First-principles data

W on Ga's site in β-Ga2O3 [C2/m] (octahedral Ga site, charge +2, 1 unpaired electron) was studied in DFT-HSE06, where its on-site IFC of W (softest axis) equals 30.3 eV/Å², its on-site IFC of W (intermediate axis) equals 36.1 eV/Å² and its W self-force constant along the stiffest principal axis equals 43.6 eV/Å².